Calculated properties

formula, case, functional, remark, proposed-path barrier height with the reactants adsorbed far apart as the zero of energy [eV]
HCl* + O* -> OH* + Cl* step on the Mo(110) slab, -, r2SCAN+rVV10//rev-vdW-DF2, "the same calculation in rev-vdW-DF2 missed its lab check; no saddle, as the path falls straight to the products; the top lies below the separated reactants or products", -0.06
conversion of hexafluoroacetylacetonate and CH3OH to hexafluoroacetylacetone (enol) and CH3O on rhodium (111) (all species adsorbed), "Hhfac: hexafluoroacetylacetone (enol), hfac: hexafluoroacetylacetonate", RPBE//rev-vdW-DF2, a lower minimum lies just before the saddle; no saddle was found on the path, 0.35